Simulation summary

r2SCAN run on 3C-carborundum, Ga replacing C, charge state +2, 3 unpaired electrons finished: direction-independent on-site spring constant k of gallium = 16.0 eV/Å²